Calculated properties

[LAK] C3Si5 (Pm) (remark: doubtful: it includes the strain energy of another functional's geometry): ΔHf = 0.2 eV per atom
[r²SCAN] orthorhombic ZnSnPSb (Pmm2, orthorhombic): ΔHf = -0.1 eV per atom
[RPBE] trigonal HfSi7C8 (P3m1, trigonal) (remark: doubtful: it includes the strain energy of another functional's geometry): ΔHf = -0.2 eV per atom
[PET-OMat-S (machine-learned potential)] rhombohedral SrZrPd2Bi2 (R3m, rhombohedral): ΔHf = -0.6 eV per atom
[GGA-PBE] trigonal Pd2Ni2SeSTe2 (P3m1, trigonal): ΔHf = -0.2 eV per atom
[r²SCAN] trigonal Ti2CrN3 (P-3m1, trigonal) (remark: doubtful: it includes the strain energy of another functional's geometry): ΔHf = -1.6 eV per atom
[r²SCAN] trigonal LaAl3O6 (P3m1, trigonal) (remark: doubtful: it includes the strain energy of another functional's geometry): ΔHf = -2.9 eV per atom
[MACE-MPA-0 (machine-learned potential)] tetragonal PbCaHf2O6 (P4/mmm, tetragonal): ΔHf = -3.1 eV per atom
[GGA-PBEsol] NiFe (Pm-3m): ΔHf = 0.1 eV per atom
[r²SCAN] tetragonal RhAg4 (I4/m, tetragonal) (remark: doubtful: it includes the strain energy of another functional's geometry): ΔHf = 0.2 eV per atom
[GGA-PBEsol] orthorhombic Mg2Hg3SeTe4 (Imm2, orthorhombic): ΔHf = -0.4 eV per atom
[GGA-PBE] anti-CdI2-type tantalum hemicarbide: ΔHf = -0.7 eV per atom [observed: formation enthalpy -210 kJ/mol (298.15 K)]
[r²SCAN] rhombohedral GeSiCSn (R3m, rhombohedral) (remark: doubtful: it includes the strain energy of another functional's geometry): ΔHf = 0.3 eV per atom
[PET-OMat-S (machine-learned potential)] HfSi (P63/mmc): ΔHf = -0.1 eV per atom [observed: HfSi (Pnma): formation enthalpy -34 kcal/mol (298 K, listed as formation energy)]
[MACE-MPA-0 (machine-learned potential)] Li6PbO5 (I4mm): ΔHf = -1.7 eV per atom
[WC] monoclinic HfZr3C2N2 (Cm, monoclinic) (remark: doubtful: it includes the strain energy of another functional's geometry): ΔHf = -1.5 eV per atom